Q: What does SevenNet-0 (machine-learned potential) give for Ga4AlBAs6 in P3m1, #156?
A: The formation energy from the elements is -0.22 eV per atom.